Zn<sub>2</sub>AgHf in Immm
functional: hybrid DFT (HSE06)
N(E) within ~0.4 eV of E<sub>F</sub>: 0.340 states/eV per atom

Ru<sub>2</sub>FeLaSr<sub>2</sub>O<sub>9</sub> in P-3m1
functional: hybrid DFT (HSE06)
N(E) within ~0.4 eV of E<sub>F</sub>: 0.113 states/eV per atom
electron spin polarization in an energy window around E<sub>F</sub>: -100 %
maximum spin magnetic moment on a single atom: 4.061 Bohr magnetons

InAg<sub>8</sub>Au<sub>2</sub>Sb in C2/m
functional: N12
remark: doubtful
N(E) within ~0.4 eV of E<sub>F</sub>: 0.249 states/eV per atom
excess enthalpy over a mechanical mixture of Cmmm AuAg<sub>4</sub>In and Cmmm AuAg<sub>4</sub>Sb: -2.323 meV/atom

ordered Hf<sub>0.5</sub>Ti<sub>2.5</sub>In in Cmmm
functional: hybrid DFT (HSE06)
remark: doubtful: the average over energy may be far from the value at the Fermi level itself, and can even change the other way
N(E) within ~0.4 eV of E<sub>F</sub>: 0.650 states/eV per atom

TaAl2F8 in C2/m
functional: hybrid DFT (HSE06)
remark: doubtful: a missing or small moment may come from starting with too little spin, or none
N(E) within ~0.4 eV of E<sub>F</sub>: 0.233 states/eV per atom

Mg<sub>2</sub>Ni<sub>5</sub>CoC<sub>2</sub> in I4/mmm
functional: PBEsol+SOC
N(E) within ~0.4 eV of E<sub>F</sub>: 0.686 states/eV per atom
maximum spin magnetic moment on a single atom: 0.565 Bohr magnetons
maximum magnitude of the site-projected orbital moment: 0.038 Bohr magnetons

AgAuIn4 in P4/mmm
functional: OFR2
N(E) within ~0.4 eV of E<sub>F</sub>: 0.349 states/eV per atom

ordered Ta<sub>0.5</sub>Nb<sub>0.5</sub>Au<sub>4</sub> in Cmmm
functional: DFT-LDA
N(E) within ~0.4 eV of E<sub>F</sub>: 0.473 states/eV per atom

MgBa in Pmma
functional: HSEsol
N(E) within ~0.4 eV of E<sub>F</sub>: 0.833 states/eV per atom

ScYSeS in Cm
functional: r2SCAN+rVV10
N(E) within ~0.4 eV of E<sub>F</sub>: 0.297 states/eV per atom
excess enthalpy over a mechanical mixture of R3m Sc<sub>2</sub>SeS and R3m Y<sub>2</sub>SeS: 18.11 meV/atom

Pt<sub>3</sub>NbS<sub>8</sub> in P-3m1
functional: BEEF-vdW
remark: doubtful: it relaxed to a cell whose proportions differ from the given one's by over 8%
N(E) within ~0.4 eV of E<sub>F</sub>: 0.327 states/eV per atom
G<sub>VRH</sub>: 12.97 GPa
Hill Young's modulus E<sub>H</sub>: 33.70 GPa
C11: 110.1 GPa
C12: 46.03 GPa
C13: 9.26 GPa

YbCo2Ge2 in I4/mmm
functional: DFT (r2SCAN)
remark: doubtful
N(E) within ~0.4 eV of E<sub>F</sub>: 2.315 states/eV per atom

ZnLa<sub>2</sub>Ca in P4/mmm
functional: HISS
N(E) within ~0.4 eV of E<sub>F</sub>: 0.725 states/eV per atom

Cu<sub>2</sub>ScYSi<sub>2</sub> in Imm2
functional: DFT-LDA
N(E) within ~0.4 eV of E<sub>F</sub>: 0.479 states/eV per atom

BiAg<sub>2</sub>Cs in Pmmn
functional: DFT (r2SCAN)
N(E) within ~0.4 eV of E<sub>F</sub>: 0.150 states/eV per atom
highest Gamma-point phonon wavenumber of the calculated cell: 157.8 cm^-1

Sc<sub>6</sub>TeS<sub>12</sub> in R-3
functional: SOGGA
N(E) within ~0.4 eV of E<sub>F</sub>: 0.191 states/eV per atom